First-principles data

compound & system & theory & remark & energy of removal at the most favourable site found, using surface ligands where any are needed [eV] \\
\hline
silicon (111) surface, fully hydrogen-terminated with one H per top Si atom, after adsorbing 2.6 HCl per nm² & removal of one surface atom as SiCl2(g), 1.15 nm² surface cell & r2SCAN+rVV10 & not checked against measurements; a rebuilt layer, which a real surface needn't reach; an upper bound & 2.05 \\
Si0.5Ge0.5(100)-(2×1), with one H on each dimer atom, after adsorbing 3.3 O per nm² & removal of one surface atom as SiO(g), 1.23 nm² cell & rev-vdW-DF2//r2SCAN+rVV10 & not checked against measurements; a rebuilt layer, which a real surface needn't reach; an upper bound; one random arrangement of the alloy & 3.51 \\